First-principles data

Calculations on manganese replacing vanadium (site 2 of 3) in V<sub>2</sub>Se<sub>3</sub> [Cm] (1 in 12) with vdW-DF2 (remark: doubtful: it includes the strain energy of another functional's geometry) yield a ΔE<sub>sub</sub> of -1.61 eV. With r2SCAN meta-GGA, we obtain for Ga3NPAs [Imm2] an E<sub>form</sub> of -0.31 eV per atom. Calculations on the (001) surface of KCsO [C2/m] (13.5 Å film) with DFT (PBEsol) yield an ionization potential (IP) of 2.02 eV. With DFT-LDA, we obtain for the (010) surface of YSbS<sub>3</sub> [P2<sub>1</sub>/m] (12.2 Å film) (remark: doubtful: it includes the strain energy of another functional's geometry) a surface energy per unit area of 0.73 J m⁻². Calculations on the (10-10) surface of Al<sub>2</sub>GaP<sub>3</sub> [P31m] (17.3 Å film) with r²SCAN+D3(BJ)-ATM yield an ionization potential (IP) of 5.78 eV. Calculations on Mn substituting for Mo in cubic perovskite BaMoO3 [Pm-3m] (1 in 8) with r²SCAN+rVV10 (remark: doubtful) yield a spin polarization near the Fermi level of -1.72 %. With DFT (PBEsol), we obtain for the (110) surface of Fe<sub>3</sub>RuTi<sub>4</sub> [P4/mmm] (10.4 Å film) a work function of 4.56 eV. Calculations on aluminum replacing zinc (next to 8 Hf, 1 Pt and 5 Zn) in Zn<sub>4</sub>PtHf<sub>5</sub> [P4/mmm] (1 in 16) with HISS yield an electronic DOS in a window of about ±0.4 eV centered on the Fermi energy of 0.407 states/eV per atom. Calculations on Cu<sub>8</sub>Ti [I4/mmm] with DFT (PBEsol) yield an electronic DOS in a window of about ±0.4 eV centered on the Fermi energy of 0.648 states/eV per atom. With HSE06 hybrid DFT, we obtain for the (110) NaLi2AsO4 surface [Pmn2_1] (8.4 Å thick film) a surface energy per unit area of 0.43 J m⁻². With PET-MAD-S 1.6 (machine-learned potential), we obtain for gallium replacing aluminum in AlIn<sub>5</sub> [Fmmm] (1 in 4) (remark: doubtful) a ΔE<sub>sub</sub> of -0.10 eV. With r2SCAN meta-GGA, we obtain for lead replacing hafnium in HfGeO<sub>4</sub> (hafnium germanate) [C2/c] (1 in 4) a calculated maximum gap around the Fermi energy of 2.224 eV and a calculated energy separation between the highest filled and lowest empty states of 2.224 eV. With AM05, we obtain for potassium replacing tantalum in Ta<sub>2</sub>Si (ditantalum silicide) [I4/mcm] (1 in 16) (remark: doubtful: it includes the strain energy of another functional's geometry) a ΔE<sub>sub</sub> of 6.02 eV. Calculations on arsenic replacing copper in auricupride (Cu<sub>3</sub>Au) (1 in 24) with r2SCAN meta-GGA yield an electronic DOS in a window of about ±0.4 eV centered on the Fermi energy of 0.305 states/eV per atom. With r2SCAN meta-GGA, we obtain for the (110) surface of MoTiC [I4<sub>1</sub>md] (4.5 Å film) a work function of 3.44 eV. Calculations on hafnium replacing vanadium in Zn<sub>3</sub>V<sub>2</sub>O<sub>8</sub> (trizinc divanadate) [Cmce] (1 in 4) with TM (remark: doubtful: the moment doesn't fit the electron count, so bands are partly filled on this k-mesh) yield a net μ<sub>spin</sub> per cell of 0.508 μ_B and a maximum site-projected spin moment of 0.070 μ_B. With HSE06 hybrid DFT, we obtain for a neutral O vacancy (site 8 of 8) in MgZn7O8 [Cm] (32-atom cell, from the pure elements) (remark: doubtful: it includes the strain energy of another functional's geometry) an E<sub>f</sub> of 4.07 eV. With DFT-LDA, we obtain for a neutral selenium antisite on the sulfur site (site 3 of 3) in Zn<sub>4</sub>HgS<sub>3</sub>Se<sub>2</sub> [Imm2] (30-atom cell, from the pure elements) (remark: doubtful: it includes the strain energy of another functional's geometry) an E<sub>f</sub> of 0.28 eV. Calculations on tantalum replacing vanadium (site 1 of 2) in monoclinic indium orthovanadate [C2/m] (1 in 4) with DFT (PBEsol) yield a calculated maximum gap around the Fermi energy of 3.036 eV and a calculated energy separation between the highest filled and lowest empty states of 3.036 eV. Calculations on a (0001) surface slab of Rh<sub>2</sub>Sc<sub>3</sub> (about 11 Å thick, with Hf for the outermost Sc) with r2SCAN meta-GGA yield a calculated band-gap energy of 0.00 eV. With r2SCAN meta-GGA, we obtain for the (10-10) surface of ScAuIn [P63/mmc] (8.3 Å film) a work function of 3.19 eV. Calculations on Ca<sub>7</sub>Ba<sub>2</sub> [P-31m] with HSE06 hybrid DFT yield an electronic DOS in a window of about ±0.2 eV centered on the Fermi energy of 0.994 states/eV per atom. Calculations on V<sub>3</sub>Ba<sub>2</sub>O<sub>9</sub> [P2<sub>1</sub>] with optB86b-vdW yield a maximum site-projected spin moment of 0.917 μ_B. Calculations on a neutral arsenic antisite on the indium site (site 1 of 4) in ordered InAs<sub>0.875</sub>Sb<sub>0.125</sub> [R3] (32-atom cell) with HISS yield a calculated maximum gap around the Fermi energy of 0.557 eV and a calculated energy separation between the highest filled and lowest empty states of 0.557 eV. With PBEsol+DMFT, we obtain for the (111) surface of Ni<sub>3</sub>Rh [Pm-3m] (8.2 Å film) a largest lasting magnetic moment of any d shell in the paramagnetic regime of 0.431 μ_B, a largest instantaneous d-shell magnetic moment of 1.236 μ_B and a mass enhancement factor of 2.078. With r2SCAN meta-GGA, we obtain for Li4CaBi2 [C2/m] an average volume per atom of 23.1 Å^3/atom. Calculations on the (001) surface of VZnO<sub>3</sub> [Pnma] (5.0 Å film) with HSE06 hybrid DFT yield an electron affinity (EA) of 3.89 eV. With DFT-LDA, we obtain for the (110) surface of AlPtMnTi [F-43m] (4.2 Å film) (remark: doubtful) a net spin moment of 0.50 μB/atom. With HSE06 hybrid DFT, we obtain for the (100) surface of NbGeAs [P4/nmm] (8.9 Å film) an electronic DOS in a window of about ±0.2 eV centered on the Fermi energy of 0.359 states/eV per atom. Calculations on ordered Sc<sub>2</sub>Te<sub>0.75</sub>S<sub>0.25</sub> [I4mm] with PET-MAD-S 1.6 (machine-learned potential) yield an average volume per atom of 24.9 Å^3/atom. With HSE06 hybrid DFT, we obtain for neutral hydrogen in an interstitial position in VSi<sub>2</sub> (vanadium disilicide) [I4/mmm] (27-atom cell, V-rich) (remark: doubtful: it includes the strain energy of another functional's geometry) an E<sub>f</sub> of 0.31 eV. Calculations on the (110) surface of Ag<sub>4</sub>Au [I4/mmm] (6.1 Å film) with r2SCAN meta-GGA (remark: doubtful) yield an electronic DOS in a window of about ±0.2 eV centered on the Fermi energy of 0.316 states/eV per atom.